compound; space group; method; remark; top zone-centre optical mode [1/cm]
rhombohedral Al2B3P4N; R3m, #160; DFT-HSE06; without LO-TO splitting; 998